Simulation summary

Task: estimate the SCAN+rVV10 result for the monoclinic Al5Ga2N7 (100) surface [C2/m, No. 12] (9.1 Å thick) (remark: doubtful: the cells may differ in a second way, such as a distortion that only some of them made, so their differences needn't come from the stated change).
Answer: IP 5.15 eV

Q: What does DFT-PBEsol give for the monoclinic BiRuAs (010) surface [P21/c, No. 14] (9.7 Å thick)?
A: The mean density of states in a window of roughly ±0.2 eV centred on EF is 0.492 states/eV per atom.